Simulation summary

compound; space group; theory; plasma frequency [eV]; rms Fermi velocity [×10⁵ m/s]; resistivity times mean free path [×10⁻¹⁶ Ω m²]; lowest plasma frequency [eV]; highest plasma frequency [eV]; resistivity times mean free path along best axis [×10⁻¹⁶ Ω m²]
Sc2ZrRh5Si2; P4/mbm; r2SCAN; 4.05; 5.44; 17.5; 1.41; 6.72; 6.73
AlPd5I2; I4/mmm; r²SCAN+rVV10; 2.28; 3.42; 36.9; 1.32; 2.64; 28.9
Mn4RhS8; C2/m; r2SCAN; 0.49; 1.42; 305; 0.41; 0.57; 234
Zn4CoY; Pmma; r2SCAN; 2.57; 2.94; 24.0; 1.98; 3.20; 16.8